First-principles data

compound & symmetry & case & theory & result \\
\hline
RbAuC2 & P4/mmm & Ba replacing Rb, substituted fraction x = 1/8 & DFT-PBEsol & ΔE_sub -1.03 eV \\
RbZn4P3 & R-3m & C replacing P (4-fold site), substituted fraction x = 1/12 & hybrid DFT (HSE06) & calculated largest eigenvalue gap in the neighborhood of the Fermi level 1.067 eV; calculated HOMO-LUMO energy gap ΔE_HL 0.000 eV \\
CaBiBS4 & C2/m & 2D sheet, layer number N = 1 & DFT (LDA) & E_vac − E_VBM 6.27 eV \\
HfSe3 (hafnium triselenide) & - & 2D sheet & DFT (LDA) & E_vac − E_VBM 5.56 eV \\